silver(I) tricyanomethanide (Ima2), substitutional Pb on the Ag site (Pb_Ag), 1/4 substitution by r2SCAN+D3(BJ) → calculated widest DOS gap near the Fermi level E_F 2.248 eV, calculated electronic gap between occupied and empty levels 0.852 eV
Ga3SiCN3 (Pm), substitutional S on the N site (S_N) (site 3 of 3), 1/12 substitution by PBEsol → calculated widest DOS gap near the Fermi level E_F 2.295 eV, calculated electronic gap between occupied and empty levels 0.000 eV